DFT results

Within GGA-PBEsol, B2 PtAl (remark: doubtful) is found to have a DOS within ~0.4 eV of E_F of 0.351 states/eV per atom.

Within r²SCAN, a neutral Pd-on-Sb antisite in Pd3Sb2S2 (space group I213) (28-atom cell) is found to have a mean radial displacement of the defect's first coordination shell (positive outward) of 0.083 Å.